## reaction Ru(PhEt)* → Ru* + PhEt* on Ru(10-15), PhEt: ethylbenzene
rev-vdW-DF2 results
remark: the barrier may be too low, as DFT didn't follow the whole path
Ru-C separation at the saddle point for the dissociating bond: 3.13 Å
TS imaginary mode frequency with a frozen slab (absolute value): 19 1/cm
net atomic Bader charges summed over the adsorbate in the transition state: -0.52 e
ΔE_ZPE‡ for the forward reaction: -0.05 eV